Calculated properties

1. hexagonal BaPtTe [P6<sub>3</sub>/mmc], point defect V<sub>Pt</sub> (q = 0), 24-atom cell: r2SCAN avg. 1NN radial relaxation around the defect (+ outward, − inward) -0.019 Å, maximum atomic displacement in the host lattice 0.045 Å
2. orthorhombic Mn<sub>2</sub>PtPd(110) [Pmmm], 6.6 Å film: PBEsol (remark: not the ground state) E<sub>surf</sub> 1.64 J m-2
3. tetragonal Zr<sub>2</sub>PdZn<sub>2</sub> [P4/mbm]: HSE06 mean density of states in a window of roughly ±0.4 eV centred on E<sub>F</sub> 0.561 states/eV per atom
4. trigonal BaSrS<sub>2</sub>O<sub>8</sub> [P-3m1]: PBEsol G<sub>Hill</sub> 20.11 GPa, E<sub>VRH</sub> 53.45 GPa, C11 82.43 GPa, C12 41.05 GPa
5. chalcopyrite cadmium tin diphosphide, point defect Mo<sub>Sn</sub>, 1 in 8: PBEsol (remark: doubtful: the moment doesn't fit the electron count, so bands are partly filled on this k-mesh) total spin moment m<sub>s</sub> of the cell 1.116 μB, largest on-site spin moment 0.509 μB
6. rhombohedral Li<sub>2</sub>MgCoF<sub>6</sub> [R3], point defect Pb<sub>Li</sub> (6-fold site), 1 in 8: LDA total spin moment m<sub>s</sub> of the cell 11 μB, largest on-site spin moment 2.512 μB
7. c-boron nitride, point defect Pb<sub>B</sub>, 1 in 27: r2SCAN lattice constant a 3.693 Å, avg. dopant–NN distance (4 neighbors) 1.996 Å, relative change in mean atomic volume 6.740 %
8. trigonal GaAl<sub>5</sub>N<sub>6</sub> [P3m1], point defect V<sub>N</sub> (q = 0) (site 4 of 6), 48-atom cell: optB86b-vdW (remark: doubtful) total spin moment m<sub>s</sub> of the cell 0.188 μB, largest on-site spin moment 0.012 μB